formula & space group & system & functional & result \\
\hline
TiSnSb(100) surface & Fddd & 8.2 Å film & r2SCAN & electronic density of states near the Fermi level (within about 0.2 eV) 0.738 states/eV per atom \\
Sr4CaO5 & I4/m & - & MACE-MPA-0+D3(BJ) (machine-learned potential) & ΔH$_{f}$ -3.03 eV/atom \\
ordered BaSe$_{0.25}$Te$_{0.75}$ & Pmmm & S on the Te site (S$_{Te}$) (site 2 of 2), 1 in 12 & HSE06 & calculated maximum bandgap in the neighbourhood of the Fermi energy 2.375 eV; calculated occupied-unoccupied gap 2.375 eV \\
nickel(IV) oxide & P6$_{3}$mc & 2D form, 1 layer & optPBE-vdW & VBM depth below vacuum 8.52 eV \\
Rb$_{3}$O$_{4}$F(100) surface & I4/mmm & 8.1 Å film & PBEsol & workfunction 3.59 eV \\
Pd$_{14}$CuBi & Amm2 & neutral Cu on the Pd site (Cu$_{Pd}$) (site 1 of 7), 32-atom cell, from the pure elements & r2SCAN+SOC & defect formation enthalpy ΔH$_{f}$ -0.19 eV \\
Sc2TeSe & P-6m2 & (11-20) surface, 7.7 Å film & r2SCAN+SOC & workfunction 3.38 eV \\
La4CoTe2 & I4/mmm & (100) surface, 12.1 Å film & r2SCAN & surface energy per unit area 0.58 J/m2 \\